68.4SiO$_{2}$–23.7B$_{2}$O$_{3}$–7.9P$_{2}$O$_{5}$ glass (mol%) by r2SCAN with HSE06's shift (remark: a learned potential made the glass) -> theoretical band gap energy by the Tauc method 7.871 eV, optical constant n at 633 nm 1.481
69.3HfO$_{2}$–30.7Al$_{2}$O$_{3}$ glass (mol%) by r2SCAN with HSE06's shift (remark: a learned potential made the glass) -> theoretical band gap energy by the Tauc method 5.821 eV, optical constant n at 633 nm 1.919
amorphous Al49Hf38Zr13 oxide by r2SCAN with HSE06's shift (remark: a learned potential made the glass) -> theoretical band gap energy by the Tauc method 5.521 eV, optical constant n at 633 nm 1.937
amorphous Al72Si22Ba6 oxide by r2SCAN with HSE06's shift (remark: a learned potential made the glass) -> theoretical band gap energy by the Tauc method 5.822 eV, optical constant n at 633 nm 1.625
65HfO$_{2}$–30SiO$_{2}$–5ZrO$_{2}$ glass (mol%) by r2SCAN with HSE06's shift (remark: a learned potential made the glass) -> theoretical band gap energy by the Tauc method 5.606 eV, optical constant n at 633 nm 1.928
amorphous Al62Ti38 oxide by r2SCAN with HSE06's shift (remark: a learned potential made the glass) -> theoretical band gap energy by the Tauc method 4.145 eV, optical constant n at 633 nm 1.990
amorphous Ti68Nb32 oxide by r2SCAN with HSE06's shift (remark: a learned potential made the glass) -> theoretical band gap energy by the Tauc method 4.067 eV, optical constant n at 633 nm 2.346
44.9Ta$_{2}$O$_{5}$–24.6La$_{2}$O$_{3}$–30.5PbO glass (mol%) by r2SCAN with HSE06's shift (remark: a learned potential made the glass) -> theoretical band gap energy by the Tauc method 4.212 eV, optical constant n at 633 nm 2.123